DFT results

CuC2NH2Br, Te substituting for Br in a sheet, 25% Te
functional: r2SCAN+D3(BJ)-ATM
remark: doubtful
workfunction: 4.4 eV

Bi3 Cl2 Sb9 Se10 Te6 (P1, No. 1), close pair
functional: r2SCAN+D3(BJ)
theoretical largest energy gap near the Fermi level: 0.565 eV
theoretical gap between the highest occupied and lowest unoccupied levels: 0.000 eV

AgSbTe2 (P-3m1), neutral Te vacancy (next to 6 Sb), 36-atom cell
functional: r2SCAN+D3(BJ)
remark: doubtful: the cells may differ in a second way, such as a distortion that only some of them made, so their differences needn't come from the stated change
average DOS within approximately ±0.4 eV of the Fermi level: 0.385 states/eV per atom

Cs1 H3 Na2 (Immm, No. 71), lead substituting for sodium (Pb_Na), 1 in 18
functional: r2SCAN meta-GGA
substitutional energy: 2.3 eV

Ba1 Br2 Hg1 O2 Pb1 (Cm, No. 8), (010) facet, 4.1 Å film
functional: r2SCAN+rVV10
theoretical band gap Eg: 3.6 eV

BaSr2AlO (P4/mmm)
functional: DFT (PBEsol)
theoretical band gap Eg: 0.0 eV

La1 N1 Ni2 P1 (Cmcm, No. 63)
functional: DFT (PBEsol)
ΔEf: -1.0 eV atom⁻¹

ordered Mg0.25Cd0.25Zn0.5O (I-4, No. 82), neutral magnesium vacancy (V_Mg), 32-atom cell, from the pure elements
functional: r2SCAN+rVV10
remark: doubtful: it includes the strain energy of another functional's geometry
formation enthalpy: 8.6 eV

Co3 O6 Rb1 (C2/m, No. 12)
functional: WC
net spin moment: 0.2 μB/atom

palmierite-type Ba3Nb2O8, hydrogen substituting for oxygen (H_O) (2-fold site), 1 in 16
functional: DD-r2SCANH
theoretical largest energy gap near the Fermi level: 4.616 eV
net μ_spin per cell: 1 Bohr magnetons
max. atomic spin moment ms: 0.488 Bohr magnetons

Ag1 Ga1 Sc1 (P31m, No. 157), gold substituting for silver (Au_Ag) (next to 3 Ga and 6 Sc), 1 in 9
functional: BEEF-vdW
average DOS within approximately ±0.4 eV of the Fermi level: 0.610 states/eV per atom

Al4 Mo1 (Cm, No. 8), gallium substituting for aluminum (Ga_Al) (site 6 of 7), 1 in 24
functional: GAM
remark: doubtful: this method may have relaxed the cell to another structure than the given one
substitutional energy: -0.2 eV

Al4 As7 Ga3 (I-4m2, No. 119), tin substituting for gallium (Sn_Ga) (site 1 of 2), 1 in 6
functional: HSE06 hybrid DFT
theoretical largest energy gap near the Fermi level: 1.567 eV
theoretical gap between the highest occupied and lowest unoccupied levels: 0.000 eV

Nb1 Ni1 Ta1 (Fmmm, No. 69), (110) facet, 4.2 Å film
functional: HSE12s
theoretical band gap Eg: 0.0 eV

Nb6TaMo (Cmcm)
functional: PET-OMAD-S (machine-learned potential)
ΔEf: 0.0 eV atom⁻¹

ScZr4Se8 (R-3m)
functional: r2SCAN+SOC
average DOS within approximately ±0.4 eV of the Fermi level: 0.418 states/eV per atom

Ag1 Au8, (110)-oriented film, about 12 Å thick ({100} on the underlying cubic axes), with Pt for the outermost Au
functional: DFT (PBEsol)
theoretical band gap Eg: 0.0 eV

Ag5 Sc6 Sn1 (Immm, No. 71), (001) facet, 7.2 Å film
functional: r2SCAN+D3(BJ)
workfunction: 3.7 eV

Co1 Fe6 Ni1 Pd8 (Cmmm, No. 65)
functional: HSE06 hybrid DFT
remark: doubtful: it includes the strain energy of another functional's geometry
mixing enthalpy with respect to I4/mmm Fe3Pd4Ni and I4/mmm Fe3Pd4Co: -3.328 meV/atom

alpha-Sr2CuB2O6, neutral antisite copper on the strontium sublattice (Cu_Sr), 44-atom cell, from the pure elements
functional: HSE06 hybrid DFT
remark: doubtful: it includes the strain energy of another functional's geometry
formation enthalpy: 6.5 eV

C1 Ge7 Si4 (Cm, No. 8), neutral silicon vacancy (V_Si) (site 3 of 4), 36-atom cell
functional: GFN1-xTB (tight binding)
remark: doubtful: the cells may differ in a second way, such as a distortion that only some of them made, so their differences needn't come from the stated change
average DOS within approximately ±0.4 eV of the Fermi level: 0.307 states/eV per atom

VNi3 (Pmmn)
functional: MEAM (force field)
remark: without LO-TO splitting
maximum zone-center phonon frequency (no LO-TO splitting): 429 cm-1

Se3 Sn2 (Cc, No. 9)
functional: SCAN+rVV10
theoretical largest energy gap near the Fermi level: 0.946 eV
theoretical gap between the highest occupied and lowest unoccupied levels: 0.946 eV

K2AuBr4 (P4/mmm, tetragonal), Rb-for-K substitution, 1 of 8 replaced
functional: optPBE-vdW
average DOS within approximately ±0.4 eV of the Fermi level: 0.309 states/eV per atom